{"compound": "CdZn6Se7 (cadmium zinc selenide)", "space_group": "R3m", "system": "(0001)-plane biaxial strain: +0.75%", "method": "DFT-PBEsol", "reciprocal of the direction-averaged inverse hole effective mass [m0]": 0.329, "elastic strain energy [meV/atom]": 0.961, "average in-plane stress (tensile positive) [GPa]": 0.880}